tetragonal LuCuBi2 (space group #129) by HSE → E_form -0.43 eV atom⁻¹
Mg2CdSnSe4 (space group Pmm2) by WC → E_form -0.89 eV atom⁻¹
NiPd2Sn4 (space group Cm), -1.5% biaxial strain in the (010) plane by GGA-PBEsol → DOS near E_F (about ±0.2 eV) 0.384 states/eV per atom, total energy per atom referenced to zero strain 4.109 meV per atom, ⟨σ_∥⟩ (tension positive) -2.284 GPa
cubic Cs2CuAsCl6 (space group #225) by GAM → E_form -1.19 eV atom⁻¹